Computed values

BaInP (space group Pnma), (100) surface, 3.8 Å film / optB88-vdW (remark: doubtful: it includes the strain energy of another functional's geometry) / surface energy per unit area 0.66 J m-2
LuAlNb₂O₈ (space group P1, #1), Hf atom occupying a Nb lattice site (6-fold site), 1 out of 6 / DD-PBE0 / theoretical largest spacing between adjacent energy levels near the Fermi level 3.521 eV / theoretical energy gap between occupied and unoccupied states 3.521 eV / total spin moment per cell 1 μ_B / largest on-site spin moment 0.759 μ_B